r2SCAN+rVV10 predicts that an O atom (bonded to C, and to Hf of the surface) of intact adsorbed acetic acid on OH-terminated amorphous HfO2 (6.7 OH nm⁻²) (at a coverage of 0.84/nm²) (remark: one small patch, and a learned potential made the glass) has an O-C bond distance of 1.24 angstrom, an adsorbate–substrate bond distance d(O–Hf) of 2.34 angstrom and a height h above the top non-H atom of the adsorbate-free slab of -1.4 angstrom.

r2SCAN+rVV10 predicts that an O atom (in C4H10AlO; bonded to C and Al, and to 2 Mo of the surface) of reacted AlMe2(OiPr) (split into C4H10AlO (on Mo) and CH3 (on Mo)) on clean Mo(110) (at a coverage of 0.89/nm²) (remark: other products may be lower) has an O-C bond distance of 1.46 angstrom, an O-Al bond distance of 1.87 angstrom, a distance from O to the nearest surface Mo atom of 2.30 angstrom, a longest O–Mo(surf) bond length of 2.34 angstrom and a height h above the top non-H atom of the adsorbate-free slab of 2.0 angstrom.

r2SCAN+rVV10 predicts that an O atom (bonded to C and Ti, and to Ru of the surface) of intact adsorbed Ti(OMe)4 on clean (110) surface of RuAl (at a coverage of 1.00/nm²) has an O-C bond distance of 1.41 angstrom, an O-Ti bond distance of 1.97 angstrom, an adsorbate–substrate bond distance d(O–Ru) of 2.11 angstrom and a height h above the top non-H atom of the adsorbate-free slab of 2.2 angstrom.

r2SCAN+rVV10 gives an O atom (bonded to C and Si, and to W of the surface) of intact adsorbed SiMe3(OMe) on clean W(110) (at a coverage of 0.88/nm²) an O-C bond distance of 1.44 angstrom, an O-Si bond distance of 1.72 angstrom, an adsorbate–substrate bond distance d(O–W) of 2.30 angstrom and a height h above the top non-H atom of the adsorbate-free slab of 2.4 angstrom.

r2SCAN+rVV10 gives an O atom (bonded to C and Al, and to Zn of the surface) of intact adsorbed AlMe2(OiPr) on InGaZnO4 (amorphous, bare surface) (at a coverage of 0.86/nm²) (remark: one small patch, and a learned potential made the glass) an O-C bond distance of 1.46 angstrom, an O-Al bond distance of 1.86 angstrom, an adsorbate–substrate bond distance d(O–Zn) of 1.96 angstrom and a height h above the top non-H atom of the adsorbate-free slab of 0.3 angstrom.

r2SCAN+rVV10 gives an O atom (in C2F3O2; bonded to C; accepting an H bond from O) of the adsorbed product of the step OH* + CF3COOH → O2CCF3* + H2O on OH-terminated amorphous SiO2 (4.1 OH nm⁻²) (at a coverage of 0.69/nm²) (remark: one small patch, and a learned potential made the glass; the surface is metastable, as it has a lower form; the product may have lower forms) an O-C bond distance of 1.20 angstrom, a H···acceptor distance of the hydrogen bond accepted from O of 1.80 angstrom and a height h above the top non-H atom of the adsorbate-free slab of -0.3 angstrom.

r2SCAN+rVV10 gives an O atom (in a molecule with no bond to the surface; bonded to C; accepting an H bond from O) of intact adsorbed acetic acid on Si(100)-(2×1):H,OH with one of each on every dimer and all OH along the same edge of the row (at a coverage of 0.85/nm²) (remark: at best metastable, as a reacted form is lower) an O-C bond distance of 1.22 angstrom, a H···acceptor distance of the hydrogen bond accepted from O of 1.73 angstrom and a height h above the top non-H atom of the adsorbate-free slab of 0.4 angstrom.

DFT (r2SCAN) gives an Al substitutional on Si neighboring O at an interstitial site in 4H-silicon carbide (4H polytype, charge state -1, point group Cs) an oxygen–carbon bond distance in the defect center of 1.417 angstrom and a total spin moment m_spin of 0 Bohr magnetons.

r2SCAN+rVV10 predicts that an O atom (bonded to C and Si, and to Si of the surface) of intact adsorbed SiMe3(OMe) on bare CoSi2(111), ending in a Si-Co-Si trilayer (coverage 0.91 per nm²) has an O-C bond distance of 1.46 angstrom, an O-Si bond distance of 1.76 angstrom, an adsorbate–substrate bond distance d(O–Si) of 1.95 angstrom and a height h above the top non-H atom of the adsorbate-free slab of 2.0 angstrom.

r2SCAN+rVV10 predicts that an O atom (in CO; bonded to C; accepting an H bond from N) of reacted CO (turned into CH2NO (with NH2 from the slab, on Si)) on β-Si3N4(0001) termination carrying 6.0 NH2 + 6.0 NH per nm² (at a coverage of 0.67/nm²) (remark: other products may be lower) has an O-C bond distance of 1.23 angstrom, a H···acceptor distance of the hydrogen bond accepted from N of 2.13 angstrom and a height h above the top non-H atom of the adsorbate-free slab of 1.0 angstrom.

r2SCAN+rVV10 gives an O atom (in C3H5O2; bonded to C, and to Ta of the surface; one of 2 alike) of reacted EtCOOH (split into C3H5O2 (on Ta) and H (on Ta)) on distorted, bare (100) slab of cubic TaN (at a coverage of 0.65/nm²) (remark: the thin slab distorts; the surface is metastable, as it has a lower form; other products may be lower) an O-C bond distance of 1.27 angstrom, an adsorbate–substrate bond distance d(O–Ta) of 2.12 angstrom and a height h above the top non-H atom of the adsorbate-free slab of 1.5 angstrom.

r2SCAN+rVV10 gives an O atom (in CO; bonded to C) of the adsorbed product of the step Ru(dmbd)(CO)3 → Ru(dmbd)(CO)2* + CO* (dmbd = 2,3-dimethylbutadiene) on bare TiN(100) (coverage 0.86 per nm²) (remark: the product may have lower forms) an O-C bond distance of 1.14 angstrom and a height h above the top non-H atom of the adsorbate-free slab of 3.1 angstrom.